Simulation summary

Within r²SCAN, a titanium interstitial defect (Ti<sub>i</sub>) in ceria (CeO<sub>2</sub>) (Fm-3m, No. 225) (remark: the spin is unsure; a lower state may be missing) is found to have an unpaired electron number in the q = +4 state of 0.0, an unpaired electron number in the q = +2 state of 2 and a Ti site-projected magnetic moment inside the PAW augmentation sphere, defect charge +2 of 1.11 μB.
In-O bond breaking by Cl⁻(aq) in In<sub>2</sub>O<sub>3</sub> modeled as an In(OH)<sub>2</sub>(H<sub>2</sub>O)-OIn(OH)<sub>2</sub>(H<sub>2</sub>O) cluster (plus 3 explicit H2O, etchant conc. 1 M, route beginning with attachment of the incoming group to the metal) was studied in LC-ωPBE-D3(BJ)/SMD//B3LYP-D4 (remark: this method missed its lab check; the metal has fewer neighbors than in many solids, so may react far more easily than its film; the metal may hold too few waters; ωB97M-V's barriers on metals are below measured ones; forms with a further bridge, which can be much lower, were left out), where its Gibbs free energy of activation ΔG‡ at 25 °C for the greatest climb from the reactants or any previously reached minimum equals 40.6 kJ mol⁻¹ and its log10(k<sub>Eyring</sub>/s⁻¹) per bond at 25 °C with 1 mol/L etchant equals 5.7.